Computed values

At the r²SCAN level, rhombohedral N2Nb3 [R-3c, No. 167] shows a formation energy of -1.13 eV per atom. At the r²SCAN level, tetragonal Al3Cs2F13Tl2 [P4/mmm, No. 123] shows a density of 5.45 g/cm³, an energy above competing phases of 37 meV/atom and a cohesive energy of 4.72 eV/atom. According to r2SCAN+rVV10, orthorhombic ClI2Zr [Pmmn, No. 59] has a net magnetic moment of 0.00 μB per atom. At the HSE level, orthorhombic BeMgO2 [Cmc2_1, No. 36] shows a calculated band gap of 6.78 eV. At the GGA-PBE level, orthorhombic BiBrCdSe2 [Pnma, No. 62] shows a calculated band gap of 1.37 eV. At the r2SCAN+U fit to orders, mean field level, monoclinic FOV [Cm, No. 8] (transition: Curie) shows a mean-field Curie temperature by the fit to orders of 399 K. According to r²SCAN, BeSn(BO3)2 [R-3] has a density of 4.81 g/cm³ and a cohesive energy of 5.94 eV/atom. According to r²SCAN, orthorhombic GeLi5N3 [C222_1, No. 20] has a formation energy of -0.60 eV per atom. At the r²SCAN level, Zr3Pt4Sb4 [P-43m] shows a calculated least direct gap of 1.32 eV. At the a study of an altermagnet's splitting in HSE06 (with r2SCAN+rVV10's k-mesh correction) level, monoclinic As2F3Mn2Ta [Cm, No. 8] (remark: from a coarse k-mesh) shows a mean altermagnetic splitting in HSE06 of 0.056 eV. At the DD-r2SCANH with spin-orbit coupling level, monoclinic F3OPa [Cc, No. 9] shows an excess of the least direct gap over the band gap by DD-r2SCANH of 0.05 eV. According to HSE, triclinic Fe4O12Sm3Th [P1, No. 1] (remark: 4f levels left out) has a calculated band gap of 1.69 eV.